formula & space group & functional & result & experiment \\
\hline
hexagonal Ta3GeC2 & P63/mmc & DFT (r2SCAN) & volumetric mass density 13.54 g/cc; energy relative to the most stable decomposition products 43 meV atom⁻¹; cohesive energy Ec 7.72 eV per atom; electronic density of states at the Fermi level N(EF) 0.36 per eV per atom & - \\
monoclinic SnGeS3 & P21/c & r²SCAN+rVV10 & volumetric mass density 3.90 g/cc; energy relative to the most stable decomposition products -5 meV atom⁻¹; cohesive energy Ec 3.80 eV per atom & density 3.879 g/cm³ (monoclinic, calculated from X-ray cell) \\
tetragonal FePd2Au & P4/mmm & OFR2 & volumetric mass density 13.19 g/cc; electronic density of states at the Fermi level N(EF) 0.61 per eV per atom & - \\
Zr2AlC MAX phase & P63/mmc & DFT (r2SCAN) & volumetric mass density 5.29 g/cc; energy relative to the most stable decomposition products 49 meV atom⁻¹; cohesive energy Ec 6.38 eV per atom; electronic density of states at the Fermi level N(EF) 0.29 per eV per atom & density 5.3 g/cm³ (theoretical density from lattice parameters) \\
Zr3RuO & Cmcm & DFT (LDA) & volumetric mass density 8.15 g/cc; energy relative to the most stable decomposition products 53 meV atom⁻¹; electronic density of states at the Fermi level N(EF) 0.53 per eV per atom & - \\
orthorhombic LaAuO3 & Pbcm & DFT (PBEsol) & volumetric mass density 8.61 g/cc; energy relative to the most stable decomposition products -55 meV atom⁻¹ & - \\
monoclinic Y5Nb2O12 & C2/m & DFT (r2SCAN) & volumetric mass density 5.35 g/cc; energy relative to the most stable decomposition products 17 meV atom⁻¹; cohesive energy Ec 7.14 eV per atom & - \\
tetragonal Mg2HfIn3 & P4/mmm & DFT (r2SCAN) & volumetric mass density 7.15 g/cc; energy relative to the most stable decomposition products 52 meV atom⁻¹; cohesive energy Ec 2.98 eV per atom; electronic density of states at the Fermi level N(EF) 0.54 per eV per atom & - \\
Mg7NiO8 & P4/mmm & hybrid DFT (HSE06) & volumetric mass density 4.01 g/cc; energy relative to the most stable decomposition products 1 meV atom⁻¹ & - \\
monoclinic Ag2CdSiTeS3 & Cm & DFT (r2SCAN) & volumetric mass density 4.98 g/cc; energy relative to the most stable decomposition products 72 meV atom⁻¹; cohesive energy Ec 3.28 eV per atom & - \\
monoclinic MgHg2Te3 & Cc & DFT (r2SCAN) & volumetric mass density 6.41 g/cc; energy relative to the most stable decomposition products 13 meV atom⁻¹; cohesive energy Ec 2.05 eV per atom & - \\
tetragonal Zr2ZnGa2 & P4/mbm & DFT (r2SCAN) & volumetric mass density 7.10 g/cc; energy relative to the most stable decomposition products 56 meV atom⁻¹; cohesive energy Ec 4.28 eV per atom; electronic density of states at the Fermi level N(EF) 0.42 per eV per atom & - \\
Y3MnCo8 & R-3m & DFT (r2SCAN) & volumetric mass density 7.38 g/cc; energy relative to the most stable decomposition products 53 meV atom⁻¹; cohesive energy Ec 4.55 eV per atom; electronic density of states at the Fermi level N(EF) 0.83 per eV per atom & - \\
CsCl-type NiAl & - & DFT (r2SCAN) & volumetric mass density 6.08 g/cc; energy relative to the most stable decomposition products -56 meV atom⁻¹; cohesive energy Ec 4.79 eV per atom; electronic density of states at the Fermi level N(EF) 0.40 per eV per atom & density 5.86 g/cm³ \\
Ra3Ga2O6 & I4/mmm & DFT (r2SCAN) & volumetric mass density 8.35 g/cc; energy relative to the most stable decomposition products 127 meV atom⁻¹; cohesive energy Ec 4.85 eV per atom & - \\
cubic Lu2IrIn & Fm-3m & r²SCAN+rVV10 & volumetric mass density 13.02 g/cc; energy relative to the most stable decomposition products 129 meV atom⁻¹; cohesive energy Ec 5.54 eV per atom; electronic density of states at the Fermi level N(EF) 0.45 per eV per atom & - \\